Simulation summary

scheelite SrWO4 in I41/a; py-sc-fermi, on r2SCAN's energies with HSE06's band edges; Fermi level position above the valence band edge at 700 K 1.68 eV; log10 of the free hole concentration in cm⁻³ at 700 K 9.1
orthorhombic Cd₃TeS₂ in #43; py-sc-fermi, on r2SCAN's energies with HSE06's band edges; Fermi level position above the valence band edge at 700 K 0.65 eV; log10 of the free hole concentration in cm⁻³ at 700 K 15.2
monoclinic Ga₂Y₄O₉ in #14; py-sc-fermi, on r2SCAN's energies with HSE06's band edges; Fermi level position above the valence band edge at 700 K 1.48 eV; log10 of the free hole concentration in cm⁻³ at 700 K 10.1